Compound & Space group & Case & Functional & Substitution energy [eV] \\
\hline
BaScCuSe$_3$ & Cmcm & Cl$_{\mathrm{Se}}$ defect (4-fold site), substituted fraction x = 1/18 & SOGGA11 & 0.90 \\